Computed values

Ta2GaGe in P63/mmc
functional: PET-OMat-S (machine-learned potential)
elastic constant C44: 141.4 GPa
Poisson's ratio (Hill average): 0.264
longitudinal speed of sound in a polycrystal: 4.641 km/s
transverse speed of sound in a polycrystal: 2.628 km/s
elastic Debye temperature: 330.0 K

ordered Cs<sub>0.5</sub>K<sub>2.5</sub>Sb in No. 156
functional: DFT-HSE06
electron effective mass: 0.16 electron masses